First-principles data

When tetragonal Ta2Ti [I4/mmm, #139] is calculated with LDA (VWN), the density of states within about 0.2 eV of the Fermi level is 1.841 states/eV per atom and the mean Fermi velocity is 3.308 10⁵ m/s.
We ran DFT-r2SCAN on HfAl7 [Fm-3m] (on the lattice of HfGa7) and found that its density of states within about 0.2 eV of the Fermi level is 0.515 states/eV per atom.
When tetragonal BaEu4Y [P4/mmm, #123] (constrained to the BaEu4Ca lattice) is calculated with DFT-r2SCAN (remark: doubtful), the density of states within about 0.2 eV of the Fermi level is 1.426 states/eV per atom.
We ran HSE03+SOC on orthorhombic TiTaNi2Al4 [Pmm2, #25] (-2% strain applied along the [001] axis) and found that its density of states within about 0.2 eV of the Fermi level is 0.474 states/eV per atom, its energy relative to the unstrained cell is 3.661 meV/atom and its uniaxial stress, positive in tension is -4.084 GPa.
When HfZr3Pt2 [P4mm] is calculated with DFT-PBEsol, the density of states within about 0.2 eV of the Fermi level is 0.509 states/eV per atom, the shear modulus (Hill average) is 61.67 GPa, the Young's modulus (Hill average) is 163.2 GPa, the elastic constant C11 is 244.2 GPa, the elastic constant C12 is 121.4 GPa and the elastic constant C13 is 123.0 GPa.
When Ir4Ni [R-3m] is calculated with r²SCAN+rVV10, the density of states within about 0.2 eV of the Fermi level is 1.082 states/eV per atom.
When rhombohedral NiMn [R-3m, #166] is calculated with DFT-PBEsol, the density of states within about 0.2 eV of the Fermi level is 1.614 states/eV per atom, the mean Fermi velocity is 2.280 10⁵ m/s, the spin polarisation near the Fermi level is -11.29 % and the largest spin moment on one atom is 0.212 μB.
When tetragonal TaV2N3 [P4/mmm, #123] is calculated with WC, the density of states within about 0.2 eV of the Fermi level is 0.781 states/eV per atom.
When face-centered cubic Au (+0.75% strain applied along the [111] axis) is calculated with DFT-HSE06, the density of states within about 0.2 eV of the Fermi level is 0.235 states/eV per atom, the mean Fermi velocity is 16.32 10⁵ m/s, the energy relative to the unstrained cell is 0.533 meV/atom and the uniaxial stress, positive in tension is 0.954 GPa.
When VWSi2C4 [P3m1] (on the lattice of NbWSi2C4) is calculated with DFT-r2SCAN, the density of states within about 0.2 eV of the Fermi level is 0.315 states/eV per atom.
When Sc3Cu3SiGe2 [P-62m] is calculated with DFT (LDA), the density of states within about 0.2 eV of the Fermi level is 0.177 states/eV per atom.
When C15 SrPd2 is calculated with revTPSS, the density of states within about 0.2 eV of the Fermi level is 0.476 states/eV per atom.
When orthorhombic V2CuGa [Pmmm, #47] is calculated with MS2, the density of states within about 0.2 eV of the Fermi level is 0.875 states/eV per atom and the mean Fermi velocity is 3.055 10⁵ m/s.
When monoclinic ordered Hf0.5Ti0.5SeTe [Pm, #6] (biaxially strained by +1.5% in the (100) plane) is calculated with r²SCAN+D3(BJ), the density of states within about 0.2 eV of the Fermi level is 0.277 states/eV per atom, the energy relative to the unstrained cell is 4.105 meV/atom and the mean in-plane stress, positive in tension is 1.667 GPa.
When tetragonal ordered Zn0.5Cd0.5O [P4/mmm, #123] (+3.6% strain applied along the [001] axis) is calculated with vdW-DF2, the density of states within about 0.2 eV of the Fermi level is 0.095 states/eV per atom, the energy relative to the unstrained cell is 3.973 meV/atom and the uniaxial stress, positive in tension is 2.793 GPa.
When hexagonal NiInBi [P63mc, #186] is calculated with r²SCAN+rVV10, the density of states within about 0.2 eV of the Fermi level is 0.524 states/eV per atom.